Computed values

- hydroxylated α-Al2O3(0001), with 15.3 bridging OH per nm², surface O atom (bonded to 2 Al, and to Si of the adsorbate; 0.1 Å above the adsorbate-free surface's top heavy atom) beside the adsorbed product of the step O-H* + SiH2I2 → O-SiH2I* + HI, coverage 0.73 per nm²: PBEsol ΔSCF on r2SCAN+rVV10 geometries (remark: its lab check passed, but had no case like this; the product may have lower forms) O 1s BE (vs. E_vac of the adsorbate-free surface, one-point calibration to experiment) 535.39 eV, O 1s core-level shift with respect to the substrate line 1.05 eV
- a-HfO2 with OH coverage of 6.7 nm⁻², surface O atom (bonded to H and 3 Hf; 2.5 Å below the adsorbate-free surface's top heavy atom) beside reacted MeSO3H (split into CH3O3S (on Hf) and H (on O)), coverage 0.84 per nm²: HSE06 ΔSCF on r2SCAN+rVV10 geometries (remark: its lab check passed, but had no case like this; one small patch, and a learned potential made the glass; other products may be lower) O 1s BE (vs. E_vac of the adsorbate-free surface, one-point calibration to experiment) 536.87 eV, O 1s core-level shift with respect to the substrate line 2.52 eV
- α-cristobalite SiO2(101) with 4.9 Q³ silanols/nm², O atom (in C8H19MoN2O; bonded to H and Mo; accepting an H bond from O) of the adsorbed product of the step O-Mo(NtBu)2(NMe2)* + H2O → O-Mo(NtBu)2(OH)* + HNMe2 (earlier: Mo(NtBu)2(NMe2)2 binds at O-H and loses NMe2 as HNMe2), coverage 0.61 per nm²: HSE06 ΔSCF on r2SCAN+rVV10 geometries (remark: its lab check passed, but had no case like this; the product may have lower forms) O 1s BE (vs. E_vac of the adsorbate-free surface, one-point calibration to experiment) 537.72 eV, O 1s core-level shift with respect to the substrate line -0.23 eV
- hydroxylated anatase TiO2(001) surface (4.7 terminal OH/nm²), surface O atom (bonded to 2 Ti, and to Ti of the adsorbate; 1.0 Å below the adsorbate-free surface's top heavy atom) beside the adsorbed product of the step O-TiCl3* + H2O → O-TiCl2(OH)* + HCl (earlier: TiCl4 binds at O-H and loses Cl as HCl), coverage 0.78 per nm²: HSE06 ΔSCF on r2SCAN+rVV10 geometries (remark: its lab check passed, but had no case like this; the real surface's full reconstruction is left out; the product may have lower forms) O 1s BE (vs. E_vac of the adsorbate-free surface, one-point calibration to experiment) 535.75 eV, O 1s core-level shift with respect to the substrate line 0.00 eV
- bare Si(100), with buckled dimers (p(2×2)), O atom (bonded to C) of intact adsorbed CO2, coverage 0.85 per nm²: HSE06 ΔSCF on r2SCAN+rVV10 geometries (remark: less sure, as electrons probably drifted into a level that the hole pulls down) O 1s BE (vs. E_vac of the adsorbate-free surface, one-point calibration to experiment) 536.05 eV
- a-InGaZnO4 with OH coverage of 6.9 nm⁻², surface O atom (bonded to Zn and Ga, and to C of the adsorbate; 0.4 Å below the adsorbate-free surface's top heavy atom) beside intact adsorbed hexafluoroacetylacetone (enol), coverage 0.86 per nm²: HSE06 ΔSCF on r2SCAN+rVV10 geometries (remark: its lab check passed, but had no case like this; one small patch, and a learned potential made the glass; the surface is metastable, as it has a lower form; at best metastable, as a reacted form is lower; a bond of the surface opens) O 1s BE (vs. E_vac of the adsorbate-free surface, one-point calibration to experiment) 536.66 eV, O 1s core-level shift with respect to the substrate line 2.12 eV
- clean Mo(110), O atom (bonded to 3 Mo of the surface) of the adsorbed product of the step OMe* → O* + CH3* (earlier: OMe is adsorbed alone), coverage 0.89 per nm²: PBEsol ΔSCF on r2SCAN+rVV10 geometries (remark: the product may have lower forms) O 1s binding energy (referenced to the Fermi level, calibrated to one measured line) 530.54 eV
- Ir(111), with a quarter layer of O in fcc hollows (2×2), O atom (bonded to 3 Ir of the surface) of adsorbed atomic O, coverage 0.98 per nm²: PBEsol ΔSCF on r2SCAN+rVV10 geometries O 1s binding energy (referenced to the Fermi level, calibrated to one measured line) 530.44 eV